Relaxed structures from a DFT study of a C vacancy near the interface of SiO2 on the polar faces of 4H-SiC (model 3)

They can include metastable forms and reference structures, such as a clean host or a free molecule. Learned potentials proposed many of the starting structures, and made any amorphous part.

A periodic cell (C90H8O62Si119, charge -4), relaxed in r2SCAN:
279
Lattice="11.0972 0 0 -0.4268 11.089 0 -0.2774 0.1456 26.3739" pbc="T T T"
C 8.033 0.798 0.649
C 4.121 4.508 0.593
C 3.275 7.494 0.569
C 0.035 0.06 0.733
C 5.022 1.536 0.68
C 1.957 2.2 0.732
C 10.131 3.02 0.714
C 7.126 3.77 0.669
C 1.157 5.231 0.724
C 6.314 6.72 0.744
C 5.51 9.647 0.653
C 9.3 5.973 0.777
C 0.332 8.183 0.781
C 8.509 8.995 0.815
C 2.417 10.421 0.82
Si 3.709 2.764 1.221
Si 9.77 1.275 1.271
Si 6.736 2.021 1.316
Si 0.728 3.512 1.335
Si 8.852 4.246 1.323
Si 5.846 4.999 1.306
Si 2.866 5.752 1.264
Si 8.031 7.209 1.333
Si 5.011 7.95 1.296
Si 4.198 10.89 1.28
Si -0.098 6.461 1.368
Si 2.037 8.666 1.37
Si 10.231 9.457 1.409
Si 7.167 10.204 1.364
Si 1.625 0.559 1.609
C 3.733 2.771 3.143
C 9.74 1.285 3.192
C 6.739 2.029 3.188
C 0.758 3.508 3.221
C 8.867 4.244 3.205
C 5.871 4.985 3.18
C 2.894 5.74 3.167
C -0.084 6.468 3.243
C 8.036 7.219 3.209
C 5.029 7.95 3.186
C 2.052 8.672 3.246
C 7.182 10.173 3.227
C 4.177 10.898 3.179
C 10.191 9.435 3.273
C 1.624 0.554 3.393
Si 6.308 0.31 3.827
Si 8.448 2.522 3.828
Si 5.455 3.257 3.816
Si 2.476 4.009 3.82
Si 7.59 5.476 3.831
Si 4.603 6.221 3.815
Si 6.753 8.442 3.83
Si 3.757 9.183 3.839
Si 3.366 1.056 3.876
Si 0.327 1.804 3.902
Si 10.579 4.745 3.852
Si 1.627 6.955 3.865
Si 9.745 7.704 3.876
Si 0.791 9.894 3.94
Si 8.895 10.659 3.868
C 6.333 0.301 5.725
C 8.468 2.521 5.728
C 5.472 3.262 5.709
C 2.497 4.011 5.723
C 10.605 4.75 5.75
C 7.611 5.485 5.724
C 4.625 6.224 5.705
C 6.778 8.441 5.705
C 3.778 9.182 5.728
C 3.357 1.055 5.755
C 0.353 1.802 5.782
C 1.65 6.959 5.761
C 9.758 7.702 5.764
C 0.799 9.909 5.81
C 8.908 10.66 5.759
Si 6.749 2.029 6.346
Si 5.893 4.989 6.346
Si 5.07 7.95 6.327
Si 1.641 0.563 6.406
Si 9.744 1.297 6.386
Si 3.769 2.78 6.369
Si 0.793 3.529 6.39
Si 8.892 4.253 6.358
Si 2.932 5.735 6.385
Si -0.057 6.475 6.397
Si 8.041 7.209 6.366
Si 2.089 8.677 6.42
Si 10.181 9.422 6.415
Si 7.189 10.156 6.363
Si 4.197 10.9 6.373
C 6.736 2.025 8.227
C 8.892 4.257 8.238
C 5.879 4.984 8.223
C 8.043 7.205 8.245
C 5.101 7.958 8.158
C 7.183 10.151 8.245
C 4.174 10.898 8.246
C 1.619 0.566 8.296
C 9.735 1.295 8.263
C 3.748 2.773 8.251
C 0.789 3.538 8.283
C 2.931 5.741 8.271
C -0.054 6.485 8.289
C 2.088 8.682 8.307
C 10.179 9.421 8.306
Si 7.169 3.761 8.84
Si -0.093 0.065 8.932
Si 8.019 0.787 8.863
Si 5.015 1.532 8.875
Si 2.053 2.293 8.928
Si 10.169 3.021 8.884
Si 4.171 4.489 8.907
Si 1.237 5.271 8.937
Si 9.325 5.991 8.888
Si 6.321 6.718 8.872
Si 3.462 7.477 8.937
Si 8.461 8.919 8.915
Si 5.458 9.656 8.881
Si 2.472 10.412 8.932
Si 0.389 8.204 8.962
C 7.984 0.757 10.731
C 7.168 3.747 10.705
C 6.244 6.696 10.717
C 5.369 9.617 10.734
C 10.968 0.07 10.839
C 4.991 1.524 10.76
C 2.027 2.306 10.837
C 10.158 3.01 10.765
C 4.157 4.424 10.792
C 1.235 5.292 10.842
C 9.32 5.997 10.773
C 8.445 8.901 10.819
C 2.419 10.478 10.82
C 0.399 8.222 10.883
Si 6.712 2.018 11.283
Si 8.878 4.258 11.317
Si 5.862 4.993 11.3
Si 4.374 7.755 11.255
Si 1.58 0.581 11.445
Si 9.648 1.293 11.415
Si 0.759 3.554 11.427
Si 7.939 7.157 11.398
Si 7.077 10.096 11.35
Si 4.162 10.871 11.372
Si 3.754 2.759 11.47
Si -0.063 6.502 11.466
Si 10.153 9.432 11.501
Si 2.985 5.723 11.577
Si 2.155 8.753 11.59
C 6.689 1.999 13.098
C 8.882 4.261 13.149
C 5.82 4.984 13.128
C 4.901 7.865 13.245
C 7.086 10.103 13.234
C 1.565 0.591 13.343
C 9.581 1.296 13.34
C 0.684 3.52 13.318
C 7.966 7.118 13.328
C 4.148 10.874 13.281
C -0.097 6.502 13.393
C 3.76 2.767 13.468
C 2.008 8.753 13.548
C 10.108 9.461 13.47
C 2.819 5.633 13.568
Si 6.279 0.327 13.746
Si 0.198 1.794 13.838
Si 6.632 8.337 13.753
Si 3.325 1.014 13.919
Si 8.253 2.656 13.874
Si 5.616 3.301 13.903
Si 10.493 4.772 13.881
Si 7.498 5.276 13.89
Si 4.59 6.145 13.866
Si 9.648 7.687 13.987
Si 3.8 9.15 13.982
Si 8.726 10.652 13.954
Si 2.36 3.9 14.087
Si 1.608 6.994 14.071
Si 0.74 9.998 14.095
C 7.137 3.726 15.12
O 6.395 0.528 15.382
O 6.642 8.272 15.406
O 0.034 1.842 15.464
O 10.257 4.862 15.54
O 4.874 5.932 15.495
H 9.623 7.651 15.475
O 3.358 0.833 15.56
O 4.172 9.156 15.644
O 8.428 10.678 15.611
O 2.004 3.588 15.739
O 1.669 7.159 15.741
O 0.899 10.268 15.768
H 7.146 3.726 16.205
Si 7.079 11.088 16.415
Si 0.945 2.611 16.538
Si 5.526 8.747 16.464
Si 2.329 0.162 16.599
Si 10.517 4.868 17.118
Si 4.724 6.058 17.069
Si 1.848 6.715 17.268
O 6.301 9.933 17.277
O 1.632 1.421 17.386
O 7.87 1.186 17.45
O -0.084 3.382 17.537
O 3.196 5.885 17.53
O 5.233 7.538 17.516
O 0.623 5.779 17.643
O 5.518 4.873 17.828
O 2.68 10.528 17.819
O 9.315 5.51 18.021
O 1.812 7.833 18.453
Si 7.582 1.642 18.941
O 7.034 3.162 19.036
Si 5.724 4.095 19.213
Si 9.62 6.267 19.439
Si 2.562 10.525 19.421
O 10.486 7.658 19.451
O 4.466 3.162 19.637
O 6.502 0.67 19.684
Si 0.898 8.21 19.738
O 8.979 1.563 19.766
O 3.823 9.618 19.915
O 1.146 9.822 19.865
O 8.168 6.665 20.015
O 3.052 0.929 20.075
O 5.981 5.194 20.373
O 10.411 5.173 20.358
O 5.872 7.859 20.498
Si 3.837 2.172 20.766
Si 6.764 6.544 20.793
Si 4.767 8.922 21.027
O 1.332 7.618 21.194
Si 6.266 0.589 21.297
Si 9.045 1.663 21.372
O 5.013 1.53 21.681
O 5.576 10.144 21.741
O 2.908 3.044 21.751
O 9.414 3.165 21.793
Si 10.343 4.481 21.815
O 10.117 0.635 21.986
O 7.592 1.228 21.966
O 3.804 8.108 22.021
O 2.773 5.689 22.073
Si 2.458 7.267 22.311
O 0.683 4.13 22.437
O 7.097 6.4 22.371
Si 2.287 4.249 22.633
O 9.615 5.536 22.771
O 8.738 9.629 23.242
Si 8.237 5.997 23.439
Si 9.494 11.052 23.446
O 2.014 7.6 23.857
O -0.135 11.028 24.102
O 2.701 4.191 24.2
O 8.676 7.285 24.282
O 9.004 0.843 24.422
Si 8.055 8.745 24.423
O 7.738 4.912 24.484
O 6.45 8.618 24.494
O 7.13 2.435 24.641
O 5.265 4.126 24.582
O 3.967 9.109 24.644
O 5.958 11.101 24.633
O 4.069 6.402 24.717
Si 3.915 4.826 25.122
Si 3.177 7.735 25.064
Si 7.579 0.998 25.191
Si 6.735 3.873 25.21
Si 5.384 9.674 25.194
Si 0.814 0.398 25.567
O 1.341 1.975 25.672
O 8.538 9.449 25.776
O 1.741 10.556 25.759
H 4.749 1.667 25.955
H 9.89 3.189 25.99
H 0.816 5.373 26.001
H 6.059 6.859 26.023
H 9.071 6.126 26.064
H 0.05 8.343 26.057

A periodic cell (C90H8O62Si119, charge -3, net moment 1 μB), relaxed in r2SCAN:
279
Lattice="11.0972 0 0 -0.4268 11.089 0 -0.2774 0.1456 26.3739" pbc="T T T"
C 4.104 4.517 0.59
C 3.254 7.503 0.569
C 0.016 0.071 0.73
C 8.011 0.805 0.655
C 5.006 1.546 0.679
C 1.938 2.209 0.727
C 10.108 3.031 0.712
C 7.11 3.782 0.667
C 1.135 5.241 0.721
C 6.29 6.728 0.747
C 5.49 9.658 0.656
C 9.274 5.985 0.779
C 0.311 8.193 0.771
C 8.485 9.003 0.812
C 2.398 10.432 0.818
Si 3.693 2.773 1.221
Si 9.749 1.285 1.267
Si 6.716 2.036 1.312
Si 0.706 3.52 1.324
Si 8.829 4.258 1.321
Si 5.827 5.004 1.305
Si 2.845 5.759 1.257
Si 8.006 7.221 1.338
Si 4.989 7.96 1.295
Si 4.176 10.901 1.276
Si -0.124 6.473 1.357
Si 2.013 8.678 1.361
Si 10.207 9.464 1.395
Si 7.146 10.208 1.365
Si 1.607 0.57 1.601
C 3.709 2.781 3.144
C 9.713 1.293 3.186
C 6.712 2.04 3.189
C 0.731 3.517 3.211
C 8.837 4.254 3.205
C 5.842 4.997 3.185
C 2.869 5.748 3.161
C -0.116 6.476 3.232
C 8 7.231 3.217
C 4.997 7.958 3.185
C 2.023 8.685 3.237
C 7.149 10.178 3.23
C 4.153 10.908 3.178
C 10.157 9.442 3.26
C 1.602 0.568 3.383
Si 6.283 0.32 3.832
Si 8.421 2.528 3.828
Si 5.425 3.27 3.819
Si 2.446 4.017 3.816
Si 10.549 4.752 3.847
Si 7.56 5.488 3.836
Si 4.57 6.234 3.827
Si 6.711 8.448 3.846
Si 3.729 9.192 3.839
Si 3.338 1.067 3.875
Si 0.299 1.811 3.893
Si 1.593 6.962 3.852
Si 9.71 7.712 3.871
Si 0.751 9.91 3.917
Si 8.864 10.667 3.862
C 6.301 0.312 5.726
C 8.434 2.526 5.726
C 5.439 3.276 5.718
C 2.457 4.017 5.716
C 10.566 4.751 5.739
C 7.57 5.491 5.731
C 4.578 6.237 5.722
C 1.6 6.967 5.734
C 6.715 8.445 5.733
C 3.735 9.195 5.725
C 8.864 10.664 5.749
C 3.327 1.065 5.758
C 0.316 1.805 5.768
C 9.71 7.708 5.758
C 0.743 9.93 5.77
Si 1.607 0.568 6.393
Si 9.712 1.298 6.378
Si 6.719 2.038 6.351
Si 3.735 2.795 6.374
Si 0.755 3.527 6.381
Si 8.858 4.257 6.357
Si 5.854 5.006 6.359
Si 2.875 5.744 6.378
Si -0.1 6.476 6.382
Si 7.996 7.217 6.374
Si 4.999 7.961 6.376
Si 2.024 8.7 6.362
Si 10.14 9.431 6.4
Si 7.153 10.165 6.368
Si 4.172 10.911 6.375
C 6.72 2.037 8.233
C 8.863 4.258 8.237
C 5.845 5.011 8.246
C 1.993 8.729 8.192
C 4.171 10.912 8.246
C 1.607 0.568 8.279
C 9.72 1.287 8.252
C 3.728 2.8 8.257
C 0.757 3.519 8.267
C 2.859 5.75 8.255
C -0.099 6.476 8.262
C 7.994 7.216 8.256
C 4.99 7.969 8.253
C 10.142 9.427 8.282
C 7.162 10.156 8.251
Si 7.142 3.776 8.845
Si -0.095 0.056 8.922
Si 8.013 0.795 8.864
Si 4.998 1.554 8.879
Si 2.038 2.285 8.922
Si 10.146 3.01 8.877
Si 4.122 4.535 8.909
Si 1.174 5.243 8.925
Si 9.29 5.993 8.883
Si 6.268 6.75 8.888
Si 3.227 7.519 8.93
Si 0.342 8.2 8.931
Si 8.45 8.927 8.92
Si 5.45 9.679 8.896
Si 2.466 10.403 8.905
C 8.028 0.79 10.734
C 7.143 3.783 10.711
C 4.997 1.568 10.765
C 2.052 2.251 10.831
C 10.142 2.98 10.756
C 4.097 4.566 10.809
C 1.126 5.178 10.819
C 9.29 5.986 10.766
C 6.242 6.77 10.768
C 0.428 8.152 10.814
C 8.499 8.907 10.832
C 5.518 9.721 10.776
C 2.523 10.326 10.766
C -0.507 11.132 10.829
Si 2.541 8.211 11.241
Si 6.728 2.035 11.285
Si 8.878 4.25 11.313
Si 5.836 5.03 11.321
Si 1.671 0.464 11.418
Si 9.695 1.277 11.413
Si 0.741 3.477 11.418
Si -0.079 6.479 11.438
Si 7.995 7.178 11.433
Si 7.205 10.153 11.39
Si 4.178 10.889 11.382
Si 3.747 2.814 11.473
Si 4.937 8.055 11.472
Si 10.254 9.389 11.489
Si 2.752 5.786 11.58
C 6.738 1.994 13.099
C 8.928 4.251 13.143
C 5.865 4.987 13.142
C 1.645 0.547 13.312
C 9.643 1.286 13.338
C 0.73 3.488 13.312
C 7.182 10.108 13.273
C 4.218 10.868 13.289
C -0.038 6.477 13.369
C 8.049 7.107 13.366
C 5.084 7.888 13.358
C 3.806 2.767 13.467
C 2.152 8.668 13.543
C 10.203 9.439 13.464
C 2.867 5.628 13.563
Si 6.349 0.322 13.767
Si 0.276 1.753 13.824
Si 3.385 1 13.914
Si 8.311 2.644 13.856
Si 5.662 3.294 13.893
Si 10.55 4.756 13.878
Si 7.554 5.266 13.882
Si 4.644 6.145 13.891
Si 6.781 8.351 13.874
Si 9.749 7.67 13.996
Si 3.87 9.141 14.016
Si 0.878 9.927 14.042
Si 8.829 10.647 13.982
Si 2.404 3.888 14.089
Si 1.668 6.986 14.077
C 7.19 3.721 15.114
O 6.479 0.542 15.396
O 0.107 1.786 15.445
O 10.305 4.853 15.535
O 4.915 5.96 15.513
H 9.723 7.639 15.483
O 6.807 8.285 15.516
O 3.417 0.842 15.555
O 8.516 10.7 15.635
O 2.036 3.575 15.733
O 4.301 9.167 15.667
O 1.005 10.224 15.722
O 1.649 7.084 15.755
H 7.197 3.717 16.199
Si 7.163 11.11 16.44
Si 0.988 2.576 16.529
Si 5.633 8.762 16.521
Si 2.39 0.137 16.581
Si 10.56 4.835 17.12
Si 4.771 6.079 17.094
Si 1.865 6.682 17.285
O 6.383 9.97 17.32
O 1.681 1.389 17.373
O 7.935 1.226 17.46
O -0.071 3.331 17.508
O 3.246 5.909 17.549
O 5.31 7.545 17.553
O 0.683 5.7 17.689
O 5.558 4.874 17.825
O 2.73 10.509 17.812
O 9.351 5.491 18.003
O 1.808 7.82 18.446
Si 7.616 1.661 18.953
O 7.052 3.173 19.054
Si 5.735 4.096 19.217
Si 9.624 6.252 19.427
O 10.489 7.643 19.446
Si 2.575 10.52 19.411
O 4.472 3.16 19.617
O 6.54 0.672 19.681
Si 0.897 8.21 19.727
O 9.005 1.598 19.79
O 1.151 9.822 19.84
O 3.828 9.611 19.925
O 8.16 6.645 19.98
O 3.059 0.926 20.064
O 5.967 5.197 20.382
O 10.396 5.159 20.363
O 5.88 7.86 20.513
Si 3.844 2.171 20.749
Si 6.77 6.54 20.785
Si 4.774 8.923 21.037
O 1.334 7.629 21.189
Si 6.279 0.591 21.29
Si 9.047 1.685 21.395
O 5.023 1.532 21.662
O 2.924 3.049 21.741
O 5.584 10.15 21.743
O 9.4 3.183 21.845
Si 10.347 4.487 21.828
O 10.119 0.652 22.003
O 7.595 1.231 21.98
O 3.809 8.113 22.037
O 2.773 5.696 22.076
Si 2.456 7.274 22.305
O 0.691 4.121 22.431
O 7.127 6.395 22.36
Si 2.294 4.249 22.62
O 9.654 5.561 22.794
O 8.717 9.639 23.244
Si 8.257 6.001 23.438
Si 9.479 11.057 23.45
O 2.001 7.605 23.854
O -0.149 11.021 24.108
O 2.704 4.191 24.194
O 8.659 7.292 24.298
O 8.998 0.847 24.44
Si 8.033 8.749 24.419
O 7.758 4.907 24.481
O 6.428 8.621 24.496
O 7.113 2.44 24.65
O 5.268 4.154 24.584
O 5.946 11.107 24.639
O 4.058 6.416 24.727
O 3.946 9.122 24.655
Si 3.907 4.837 25.111
Si 3.157 7.745 25.056
Si 7.567 1.003 25.191
Si 6.737 3.886 25.202
Si 5.367 9.682 25.189
Si 0.801 0.407 25.561
O 1.331 1.984 25.671
O 8.508 9.458 25.776
O 1.729 10.568 25.76
H 4.735 1.677 25.954
H 9.862 3.202 25.987
H 0.8 5.383 25.996
H 6.035 6.867 26.027
H 0.032 8.351 26.047
H 9.031 6.141 26.066

A periodic cell (C90H8O62Si119, charge -3, net moment 1 μB), relaxed in r2SCAN:
279
Lattice="11.0972 0 0 -0.4268 11.089 0 -0.2774 0.1456 26.3739" pbc="T T T"
C 4.127 4.509 0.594
C 3.281 7.495 0.572
C 0.042 0.062 0.734
C 8.039 0.8 0.651
C 5.03 1.537 0.682
C 1.964 2.199 0.737
C 10.137 3.022 0.715
C 7.135 3.771 0.667
C 1.162 5.232 0.728
C 6.32 6.72 0.744
C 5.517 9.652 0.655
C 9.306 5.974 0.776
C 0.339 8.183 0.78
C 8.517 8.996 0.812
C 2.422 10.422 0.822
Si 3.718 2.764 1.225
Si 9.777 1.276 1.27
Si 6.743 2.026 1.312
Si 0.734 3.511 1.333
Si 8.857 4.248 1.319
Si 5.854 4.996 1.302
Si 2.871 5.751 1.263
Si 8.039 7.211 1.331
Si 5.018 7.952 1.294
Si 4.201 10.892 1.277
Si -0.094 6.463 1.366
Si 2.041 8.668 1.369
Si 10.238 9.456 1.406
Si 7.176 10.202 1.361
Si 1.631 0.557 1.611
C 3.734 2.771 3.146
C 9.742 1.285 3.191
C 6.74 2.029 3.187
C 0.76 3.508 3.221
C 8.868 4.245 3.204
C 5.873 4.986 3.179
C 2.897 5.74 3.167
C -0.081 6.468 3.242
C 8.038 7.22 3.208
C 5.03 7.95 3.183
C 2.053 8.673 3.246
C 7.183 10.174 3.224
C 4.18 10.898 3.179
C 10.193 9.435 3.273
C 1.626 0.553 3.396
Si 6.31 0.309 3.83
Si 8.449 2.521 3.828
Si 5.454 3.258 3.814
Si 2.475 4.01 3.822
Si 7.591 5.479 3.83
Si 4.603 6.221 3.818
Si 6.753 8.441 3.829
Si 3.757 9.182 3.841
Si 3.364 1.057 3.877
Si 0.327 1.803 3.903
Si 10.579 4.746 3.855
Si 1.628 6.955 3.868
Si 9.745 7.703 3.876
Si 0.789 9.894 3.942
Si 8.896 10.66 3.869
C 6.326 0.299 5.725
C 8.46 2.52 5.727
C 5.464 3.26 5.707
C 2.489 4.012 5.724
C 10.598 4.75 5.75
C 7.603 5.483 5.722
C 4.617 6.223 5.704
C 6.77 8.44 5.702
C 3.77 9.181 5.728
C 3.35 1.054 5.757
C 0.345 1.801 5.782
C 1.643 6.959 5.761
C 9.751 7.701 5.763
C 0.791 9.907 5.812
C 8.9 10.658 5.758
Si 6.742 2.027 6.346
Si 5.886 4.988 6.346
Si 5.063 7.949 6.327
Si 1.634 0.562 6.407
Si 9.736 1.296 6.386
Si 3.762 2.779 6.369
Si 0.786 3.529 6.392
Si 8.886 4.252 6.357
Si 2.925 5.735 6.386
Si -0.063 6.475 6.398
Si 8.034 7.208 6.364
Si 2.082 8.676 6.422
Si 10.174 9.421 6.417
Si 7.182 10.154 6.363
Si 4.191 10.899 6.375
C 6.732 2.023 8.225
C 3.744 2.772 8.248
C 8.889 4.256 8.236
C 5.875 4.983 8.221
C 8.04 7.204 8.241
C 5.098 7.958 8.155
C 7.18 10.149 8.244
C 4.17 10.897 8.246
C 1.615 0.565 8.296
C 9.731 1.294 8.261
C 0.786 3.537 8.283
C 2.928 5.741 8.271
C -0.057 6.485 8.288
C 2.084 8.682 8.306
C 10.174 9.42 8.307
Si 7.166 3.76 8.838
Si 11.001 0.064 8.933
Si 8.016 0.785 8.861
Si 5.011 1.531 8.874
Si 2.051 2.292 8.928
Si 10.166 3.02 8.882
Si 4.167 4.488 8.904
Si 1.233 5.27 8.937
Si 9.322 5.99 8.886
Si 6.318 6.718 8.87
Si 3.46 7.478 8.936
Si 8.457 8.916 8.915
Si 5.455 9.655 8.881
Si 2.468 10.411 8.934
Si 0.385 8.204 8.964
C 7.982 0.754 10.729
C 7.167 3.744 10.702
C 6.245 6.695 10.713
C 5.366 9.615 10.733
C 10.964 0.07 10.842
C 4.987 1.522 10.758
C 2.027 2.305 10.84
C 10.157 3.008 10.762
C 4.154 4.422 10.787
C 1.233 5.293 10.841
C 9.318 5.997 10.771
C 8.441 8.897 10.822
C 2.416 10.477 10.821
C 0.396 8.222 10.883
Si 6.709 2.014 11.275
Si 8.877 4.257 11.309
Si 5.859 4.992 11.29
Si 4.367 7.752 11.255
Si 7.074 10.092 11.35
Si 1.578 0.58 11.447
Si 9.644 1.293 11.415
Si 0.758 3.554 11.426
Si 7.937 7.153 11.398
Si 4.159 10.869 11.372
Si 3.753 2.759 11.47
Si -0.065 6.502 11.467
Si 10.15 9.431 11.505
Si 2.984 5.72 11.579
Si 2.15 8.754 11.592
C 6.686 1.995 13.092
C 8.88 4.261 13.141
C 5.815 4.984 13.119
C 4.897 7.862 13.243
C 7.082 10.101 13.233
C 1.561 0.593 13.343
C 9.574 1.297 13.344
C 0.679 3.52 13.317
C 7.964 7.111 13.336
C 4.145 10.874 13.28
C -0.099 6.5 13.393
C 3.761 2.768 13.473
C 2.004 8.754 13.546
C 10.104 9.462 13.47
C 2.818 5.633 13.566
Si 6.276 0.324 13.749
Si 0.195 1.796 13.844
Si 6.626 8.335 13.758
Si 3.323 1.012 13.924
Si 8.25 2.655 13.852
Si 5.614 3.3 13.883
Si 10.49 4.773 13.885
Si 7.492 5.274 13.864
Si 4.587 6.144 13.869
Si 9.648 7.687 13.991
Si 3.797 9.149 13.983
Si 8.721 10.65 13.959
Si 2.355 3.901 14.09
Si 1.607 6.996 14.074
Si 0.737 9.999 14.1
C 7.136 3.728 15.107
O 6.4 0.54 15.381
O 6.636 8.268 15.408
O 0.025 1.847 15.466
O 10.233 4.859 15.539
O 4.883 5.917 15.493
H 9.624 7.654 15.478
O 3.358 0.83 15.562
O 4.17 9.158 15.64
O 8.422 10.676 15.611
O 1.998 3.588 15.736
O 1.672 7.165 15.739
O 0.898 10.269 15.767
H 7.141 3.727 16.192
Si 7.075 11.089 16.421
Si 0.941 2.612 16.542
Si 5.519 8.745 16.468
Si 2.328 0.161 16.605
Si 10.507 4.87 17.119
Si 4.721 6.051 17.069
Si 1.846 6.716 17.267
O 6.292 9.934 17.275
O 1.63 1.422 17.384
O 7.872 1.187 17.451
O -0.088 3.386 17.535
O 3.191 5.875 17.516
O 5.223 7.535 17.513
O 0.616 5.784 17.627
O 5.517 4.871 17.83
O 2.68 10.528 17.822
O 9.309 5.512 18.022
O 1.817 7.827 18.456
Si 7.586 1.644 18.944
O 7.036 3.162 19.034
Si 5.726 4.094 19.217
Si 9.618 6.269 19.442
O 10.489 7.655 19.45
Si 2.564 10.525 19.425
O 4.467 3.16 19.64
O 6.509 0.668 19.686
Si 0.899 8.209 19.739
O 8.983 1.567 19.766
O 3.825 9.618 19.918
O 1.148 9.82 19.866
O 8.168 6.668 20.018
O 3.054 0.929 20.079
O 5.983 5.193 20.377
O 10.411 5.171 20.356
O 5.869 7.857 20.501
Si 3.841 2.17 20.769
Si 6.764 6.544 20.795
Si 4.768 8.923 21.03
O 1.333 7.616 21.196
Si 6.272 0.588 21.299
Si 9.049 1.667 21.371
O 5.019 1.529 21.682
O 5.58 10.143 21.746
O 2.915 3.043 21.759
O 9.414 3.168 21.799
Si 10.347 4.482 21.814
O 10.127 0.643 21.987
O 7.6 1.223 21.97
O 3.805 8.114 22.029
O 2.78 5.691 22.081
Si 2.46 7.268 22.311
O 0.687 4.131 22.437
O 7.1 6.402 22.374
Si 2.29 4.249 22.633
O 9.624 5.538 22.774
O 8.748 9.635 23.243
Si 8.245 6.001 23.436
Si 9.504 11.058 23.442
O 2.018 7.599 23.863
O -0.124 11.033 24.103
O 2.703 4.193 24.205
O 8.683 7.287 24.285
O 9.019 0.844 24.431
Si 8.066 8.748 24.42
O 7.745 4.921 24.49
O 6.46 8.624 24.5
O 7.143 2.439 24.642
O 5.271 4.125 24.588
O 5.966 11.107 24.639
O 4.078 6.405 24.726
O 3.975 9.11 24.654
Si 3.919 4.827 25.116
Si 3.182 7.736 25.06
Si 7.59 1.001 25.187
Si 6.746 3.877 25.204
Si 5.393 9.679 25.19
Si 0.824 0.4 25.565
O 1.357 1.976 25.681
O 8.55 9.448 25.777
O 1.749 10.556 25.764
H 4.757 1.669 25.957
H 9.896 3.191 25.991
H 0.825 5.373 26.004
H 6.064 6.86 26.023
H 9.076 6.129 26.063
H 0.058 8.343 26.057
